DFT results

Compound & Space group & System & Theory & Remark & Result \\
\hline
Cl-doped amorphous Ga-Zn-O (one Cl_O, Ga:Zn = 1:5) & - & on the site of a host O formerly bound to Zn (1.96 Å), Zn (2.00 Å), Zn (2.02 Å) and Zn (2.03 Å) & r2SCAN meta-GGA & a learned potential made the glass; not checked against measurements; one site in one model & energy change on filling the oxygen vacancy from ½Cl2 (charge 0 before and +1 after, Fermi level at the conduction band edge, negative if favourable) -2.61 eV; energy change on filling the oxygen vacancy from ½Cl2 (charge +2 before and +1 after, Fermi level at the conduction band edge, negative if favourable) -3.31 eV \\
neutral Ne atom interacting with a neutral Ca atom in vacuum & - & pair energy minus the sum of the isolated-atom energies, lowest state found & scalar-relativistic ωB97M-V & not checked against measurements & two-body interaction energy at 0.125 Å separation 10094.0 eV; two-body interaction energy at 0.15 Å separation 7396.9 eV; two-body interaction energy at 0.2 Å separation 4294.5 eV; two-body interaction energy at 0.25 Å separation 2689.7 eV; two-body interaction energy at 0.3 Å separation 1800.3 eV; two-body interaction energy at 0.35 Å separation 1277.1 eV \\
O-precovered Ru(0001) (0.25 ML, hcp sites, 2×2) & - & C atom (bonded to 3 H and C) of intact adsorbed Pt(MeCp)Me3, adsorbed at an areal density of 0.99/nm² & PBEsol ΔSCF on r2SCAN+rVV10 geometries & not checked against measurements; partly dissociated, with a bond stretched by over 18% & core-level C 1s binding-energy shift (relative to C bonded to 3 H and C in gaseous Pt(MeCp)Me3, after adding the adsorbate-free surface's work function) -0.60 eV \\
ordered Hf0.5Zr0.5O2 & Pc & N-on-O substitution, polar orthorhombic phase, alternating Hf/Zr (001) layers, charge state -1, O site coordinated by 2 Hf (2.12–2.24 Å) and 2 Zr (2.15–2.26 Å) & r2SCAN meta-GGA & - & Bader effective charge of an individual Hf atom at a distance of 2.1 Å from the defect center 2.61 e; Bader effective charge of an individual Zr atom at a distance of 2.1 Å from the defect center 2.60 e; Bader effective charge of an individual Zr atom at a distance of 2.2 Å from the defect center 2.62 e; Bader effective charge of an individual Hf atom at a distance of 2.2 Å from the defect center 2.62 e; average Bader charge of 3 O atoms 2.6 Å from the defect center -1.33 e; average Bader charge of 2 O atoms 2.7 Å from the defect center -1.33 e \\
amorphous InGaZnO4 of low density (5.24 g/cm³) & - & Ga atom (bonded to 4 O; 3.40 Å from the defect) at an O vacancy holding one H (charge -1; as H on metal; the missing O was bonded to 2 In and 2 Zn; nearest metals In at 1.7 Å, Zn at 1.8 Å, In at 2.1 Å, Zn at 2.3 Å and Ga at 3.4 Å) & r2SCAN meta-GGA & such values missed their lab check; a learned potential made the glass; it may ionize in a larger cell; metals trap two of the electrons, and in HSE06 such forms are almost never as stable as charge +1 & C_Q(⁷¹Ga) 24.1 MHz; quadrupolar asymmetry 0.19 \\
reaction Hf(HN(CH3)2)(N(CH3)2)N* → Hf(N(CH3)2)N* + HN(CH3)2* on Hf/N-terminated HfN(100) & - & - & harmonic transition-state theory on rev-vdW-DF2 & this method missed its lab check on barriers; the program warned about an electronic state & log10 of the forward rate constant in s⁻¹ at 200 °C 4.8; log10 of the forward rate constant in s⁻¹ at 300 °C 6.0; log10 of the forward rate constant in s⁻¹ at 400 °C 6.9; base-10 logarithm of the per-site reverse rate constant in s⁻¹ at 300 °C and unit coverages 8.7 \\
ZB ZnS(110) at a coverage of 1 H2S per top-layer Zn (2/3 as H2S*, 1/3 as SH* + H*) & - & band of the bend of SH bonded to Zn (mixed with the bend of SH bonded to three Zn; one mode per cell), 1.2 nm² per periodic cell & DFT (PBEsol) & - & harmonic normal-mode frequency 541 cm-1 \\
(10-14) NiCl2 surface & - & reaction Ni(PF3)* + 2 Cl* → Ni vacancy + NiCl2(PF3)(g) at a top Ni atom (originally bonded to 5 Cl), 1.44 nm² slab cell & rev-vdW-DF2//r2SCAN+rVV10 & not checked against measurements; another spin state is close in energy; its electronic state is in doubt & desorption energy (E_des) of the etch product 2.81 eV \\
gas-phase reaction Zr(tBu)(NMe2)3 → ZrH(NMe2)3 + Me2C=CH2 & - & - & PBE0-D3(BJ) & not checked against measurements & reaction enthalpy at 298 K 98.4 kJ/mol; entropy of reaction at 298 K and 1 bar 179 J/(mol K) \\
bare Mo(110) surface & - & S atom (bonded to H and C, and to 2 Mo of the surface) of intact adsorbed MeSH, adsorbed at an areal density of 0.89/nm² & RPBE ΔSCF on r2SCAN+rVV10 geometries & not checked against measurements; at best metastable, as a reacted form is lower & core-level S 2p3/2 binding-energy shift (relative to S bonded to H and C in gaseous MeSH, after adding the adsorbate-free surface's work function) -0.91 eV \\
decomposition of chemisorbed or physisorbed CH2C to surface-bound CHC and H on Al/Sc-terminated Al3Sc(111) & - & - & optB88-vdW//rev-vdW-DF2 & not checked against measurements & energy change of the surface reaction, each species adsorbed on its own 0.19 eV \\
SiIN(CH3)2(a) → SiN(CH3)2(a) + I(a) on the Si-terminated (112) face of the tetragonal polymorph of MoSi2 & - & - & r2SCAN+rVV10//rev-vdW-DF2 & not checked against measurements & energy change of the surface reaction, each species adsorbed on its own 0.01 eV \\
amorphous 2:2:1 indium-gallium-zinc oxide & - & O atom (bonded to 2 In and 1 Ga; 2.97 Å from the defect) (the lower in shift of 2 such) at interstitial H (charge -1; as H on metal; nearest metals In at 1.9 Å, In at 2.0 Å, In at 2.8 Å, In at 3.1 Å and In at 3.4 Å) & r2SCAN meta-GGA & not checked against measurements; a learned potential made the glass; usually not the lowest form at this charge; without the cell's charged background, about 0.2 eV higher per unit of positive charge; with the core hole its sign may differ & initial-state oxygen 1s core-electron binding energy minus its mean value in the film without defects -0.49 eV; initial-state O 1s core-level binding energy shift relative to the same atom in the defect-free structure 0.29 eV \\
wurtzite Al0.75Sc0.25N with Gd on 12.5% of the cation sites & - & stress-free, one quasi-random Al30Sc12Gd6N48 cell, uniform polarization reversal through the layered hexagonal structure & r2SCAN meta-GGA & the same calculation in r2SCAN+rVV10 missed its lab check; real films switch at far lower fields & intrinsic switching field from the maximum slope of the energy path, forward 17.5 MV/cm; Ec (intrinsic, max. path slope, backward) 18.1 MV/cm \\
hydroxylated (-111) face of monoclinic-phase ZrO2 bearing 4.5 bridging OH groups per square nanometer & - & Cl atom (bonded to O and Zr of the surface; accepting an H bond from O) of reacted Cl2 (split into Cl (on Zr) and ClHO (with OH from the slab, on Zr)), adsorbed at an areal density of 0.75/nm² & r2SCAN ΔSCF on r2SCAN+rVV10 geometries & its lab check passed, but had no case like this; other products may be lower; less sure, as electrons probably drifted into a level that the hole pulls down & Cl 2p3/2 core ionization energy (relative to the vacuum level of the surface with no adsorbate, calibrated using one experimental peak) 205.60 eV \\
a-Si:H with 10 at.% H (H12Si108 model) & - & reaction Si-Si + H2 → Si-H + H-Si of one molecule with one Si-Si bond, at one representative 2.36 Å bond, attacked Si coordinated to 4 Si, leaving Si coordinated to 4 Si at 88°, 102° and 111° to that bond & r2SCAN+rVV10 & a learned potential made the glass & calculated band gap Eg at Γ of the pristine host (no molecule present) 1.17 eV; calculated Γ-point electronic gap of the cell in the initial state (molecule in place, not yet reacted) 1.22 eV; calculated band gap Eg at Γ for the transition structure 1.07 eV; calculated Eg(Γ) of the product cell 0.76 eV \\
hydroxylated m-HfO2(-111) slab with 2.3 singly coordinated and 2.3 bridge-bonded OH groups per nm² of surface & - & S atom (bonded to H and C, and to Hf of the surface; donating an H bond to O) of intact adsorbed PhSH, adsorbed at an areal density of 0.76/nm² & HSE06 ΔSCF on r2SCAN+rVV10 geometries & not checked against measurements & core-level S 2p3/2 binding-energy shift (relative to S bonded to H and C in gaseous PhSH) -1.03 eV \\
gas-phase dissociative electron attachment e⁻ + SnH2Ph → SnH2⁻ + Ph & - & - & B2GP-PLYP-D3(BJ)//ωB97X-D3(BJ) & not checked against measurements & thermochemical threshold Eth(0 K) 1.12 eV \\
gas-phase reaction [BiI3]2 → 2 BiI3 & - & - & a collision-limit estimate on ωB97M-V//PBE0-D3(BJ) & not checked against measurements; at the collision or kT/h limit & upper bound on log10(k∞/s⁻¹) at 200 °C 13.0 \\
the reaction CoH(PF3)4(g) + 2 SiH4(g) → CoSi2(s) + 4 PF3(g) + 9/2 H2(g) & - & - & ωB97M-V with measured sublimation enthalpies and rev-vdW-DF2's formation energy of the solid & this method missed its lab check & reaction enthalpy ΔH at T = 298 K -0.92 eV \\
non-crystalline ZrSi & - & generated by melt quenching & DFT (PBEsol) & a learned potential made the glass & shortest Si–Si distance 2.28 Å; Si–Zr distance of closest approach 2.50 Å; shortest Zr–Zr distance 2.78 Å \\
SiF3 adsorbed on Si/Ti-terminated Ti5Si3(0001) & - & - & rev-vdW-DF2 & this method missed its lab check; the program warned about an electronic state & formation energy referenced to gas-phase HF, SiH4 and H2 -5.49 eV \\
Al(CH3)I2 adsorbate on the aluminum-terminated (001) face of θ-CuAl2 & - & - & rev-vdW-DF2 & - & shortest Al(adsorbate)–Al(surface) bond length 2.57 Å; nearest surface Al distance from adsorbate I 2.80 Å; aluminum–carbon bond length in the adsorbate 1.97 Å; carbon–hydrogen bond length in the adsorbate 1.10 Å; aluminum–iodine bond length in the adsorbate 2.75 Å \\
aqueous cleavage of the Si-O bond of Si(OH)F2-OSiH3 (a cluster model of SiO2) by water (helped by NH4⁺) & - & plus 3 explicit H2O, etchant conc. 1 M, proceeding associatively & LC-ωPBE-D3(BJ)/SMD//B3LYP-D4 & this method missed its lab check & Gibbs free energy barrier at 25 °C (largest rise from the reactants or any preceding minimum) 50.7 kJ/mol; base-10 logarithm of the per-bond Eyring rate in s⁻¹ at 25 °C and an etchant concentration of 1 mol L⁻¹ 3.9 \\